First-principles data

Q: What does r²SCAN+D3(BJ) give for Hf2 Se4 Te2 Zr1 (P3m1) (-1% biaxial strain in the (0001) plane)?
A: The DOS within ~0.2 eV of EF is 0.173 states/eV per atom, the ΔE vs. the undeformed cell is 1.832 meV per atom and the average in-plane normal stress (+ tensile, − compressive) is -1.185 GPa.

Task: estimate the DFT (r2SCAN) result for β-titanium.
Answer: DOS within ~0.2 eV of EF 2.216 states/eV per atom and ⟨vF⟩ 2.954 10⁵ m/s